- (100) TiV5 surface (Cmmm, #65), film thickness 10.8 Å: MEAM (force field) surface formation energy 2.19 J/m²
- (10-10) Sr2Ni3 surface (P-3m1, #164), film thickness 10.5 Å: vdW-DF-cx (remark: doubtful: it includes the strain energy of another functional's geometry) surface formation energy 1.24 J/m²